At the ωB97M-V/SMD//B3LYP-D4 with no outer waters level, the WOCl(OH)4²⁻ ion in water solution (octahedral, doublet) shows an IAO net charge q(W) of 1.82 e, a partial charge of the coordinated chlorine atom in the intrinsic atomic orbital basis of -0.68 e, an average intrinsic atomic orbital (IAO) charge per OH ligand of -0.58 e, an intrinsic atomic orbital (IAO) partial charge of the oxo ligand of -0.81 e, an intrinsic atomic orbital (IAO) charge of the most positive hydrogen of 0.382 e and a W spin population of 0.95.